PBEsol run on LiNdMg₄Pt₃ (Amm2, No. 38) (remark: 4f levels left out) finished: calculated band gap = 0.0 eV